We ran transition-state theory on HSE06-D3(BJ)//r2SCAN+rVV10 on the reaction Br* + H* → HBr(g) (recombinative desorption) at the two atoms of one dimer (Ge-Br and Ge-H) on otherwise chlorine-terminated Si(001)-2×1 surface (A_cell = 2.36 nm²) (remark: r2SCAN+rVV10 missed its lab check on barriers; the products lie above the transition state) and found that its log₁₀ k at 400 °C (barrier crossing, k in s⁻¹) is 0.5, its log₁₀ k at 600 °C (barrier crossing, k in s⁻¹) is 3.4, its log₁₀ k at 800 °C (barrier crossing, k in s⁻¹) is 5.3 and its log₁₀ k at 1000 °C (barrier crossing, k in s⁻¹) is 6.6.
We ran transition-state theory on r2SCAN+rVV10 on the reaction SiH3CH3(g) → SiH2CH3* + H* (dissociative adsorption) at the two atoms of one dimer (bare Si and bare Si) on otherwise Br-covered Si(001)-2×1 (2.36 nm² cell) (remark: this method missed its lab check on barriers) and found that its log10(k/s⁻¹) from the adsorbed state at 800 °C is 11.4 and its log10(k/s⁻¹) from the adsorbed state at 1000 °C is 11.6.
We ran transition-state theory on HSE06-D3(BJ)//r2SCAN+rVV10 on the etch step (*O)3SiH + HF(g) + HF(g) → (*O)2SiHF + *OH + HF(g) (HF breaking the Si-O back bond, with a second HF as the proton's relay) on α-cristobalite SiO2(101) with 4.9 Si-H per nm² (A_cell = 1.63 nm²) (remark: r2SCAN+rVV10 missed its lab check on barriers) and found that its log10(k/s⁻¹) for barrier crossing from the adsorbed state at 25 °C is -3.5, its log10(k/s⁻¹) for barrier crossing from the adsorbed state at 250 °C is 2.7 and its log10(k/s⁻¹) for barrier crossing from the adsorbed state at 600 °C is 5.9.
We ran transition-state theory on r2SCAN+rVV10 on the reaction H* + H* → H2(g) (recombinative desorption) at neighbouring atoms of two dimers in one row (Ge-H and Ge-H) on H-covered Ge(001)-2×1, strained by +1.5% in its plane (2.64 nm² cell) (remark: this method missed its lab check on barriers) and found that its log10 k (k in s⁻¹) at 300 °C is -0.9, its log10 k (k in s⁻¹) at 400 °C is 1.2 and its log10 k (k in s⁻¹) at 500 °C is 2.8.
When the reaction SiH2Cl2(g) → SiHCl2* + H* (dissociative adsorption) at the two atoms of one dimer (bare Si and bare Si) on clean Si(001)-2×1 with a single C atom at the nearest non-bonded equivalent surface site (in-plane supercell area 2.36 nm²) is calculated with transition-state theory on HSE06-D3(BJ)//r2SCAN+rVV10 (remark: r2SCAN+rVV10 missed its lab check on barriers), the log10(k/s⁻¹) from the adsorbed state at 800 °C is 10.8 and the log10(k/s⁻¹) from the adsorbed state at 1000 °C is 10.9.